DFT results

Lu<sub>4</sub>Pt<sub>3</sub> (P4/mmm, No. 123) | DFT (r2SCAN) | net magnetic moment 0.00 μB/atom